The etch step (*O)3Si(OH) + HF(g) + NH3(g) → (*O)3SiF + H2O(g) + NH3(g) (HF replacing OH, with NH3 as the proton's relay) on α-quartz SiO2(10-10) surface with 7.6 vicinal Si-OH groups per nm² (1.31 nm² surface cell) was studied in r2SCAN+rVV10 (remark: the saddle covers only a later part of the step), where its Si-F distance at the transition state (a bond that the reaction forms) equals 1.64 Å, its N-H distance at the transition state (a bond that the reaction forms) equals 1.02 Å, its O-H distance at the transition state (a bond that the reaction forms) equals 1.18 Å, its fluorine–hydrogen separation in the transition state for the bond that breaks equals 3.02 Å, its nitrogen–hydrogen separation in the transition state for the bond that breaks equals 1.33 Å and its silicon–oxygen separation in the transition state for the bond that breaks equals 1.97 Å.